Calculations on chlorine solute at the Σ11[1-10](113) symmetrical tilt grain boundary in face-centered cubic rhodium (one solute atom per 0.84 nm²) with RPBE (remark: the same calculation in r2SCAN missed its lab check) yield a segregation energy from a substitutional site in bulk Rh (negative if bound) (most stable site) of -0.74 eV.